DFT results

[r2SCAN+rVV10//rev-vdW-DF2] the reaction Rh(C2H4)2(acac)* → Rh(CH3C(O)CHC(CH2)O)(C2H4)2* + H* on Rh(111) precovered with 15.9 Si per nm², 1.57 nm² cell, acac: acetylacetonate (remark: this method puts whole depositions too far uphill; the slab's lower magnetic state isn't used): ΔEr (each adsorbed species calculated separately) = -1.85 eV
[RPBE//rev-vdW-DF2] surface reaction Al(C2H5)(ads) + H(ads) → Al(ads) + C2H6(ads) on Al-terminated NiAl(100) (remark: this method puts whole depositions too far uphill): ΔEr (each adsorbed species calculated separately) = 0.34 eV
[r2SCAN+rVV10//rev-vdW-DF2] reaction CH2C* → CH2* + C* on Al/Cu-terminated θ-CuAl2(101) (remark: not checked against measurements; the surface itself rearranges): ΔEr (each adsorbed species calculated separately) = 0.37 eV
[RPBE//r2SCAN+rVV10] Ru(10-10) with 1.1 F/nm² on the terrace, etch step *RuO + *F → RuOF(g) (the Ru is an adatom, and takes F from the terrace), 0.92 nm² cell (remark: not checked against measurements; its electronic state is in doubt; r2SCAN+rVV10's magnetism here may be an artefact): ΔE_rxn with the product adsorbed in its lowest-energy form found = -0.32 eV